Simulation summary

crystal  case  functional  inserted N per f.u.
hexagonal Mn5Si3  element: N  the filling of voids (a learned potential's choice of filling)  1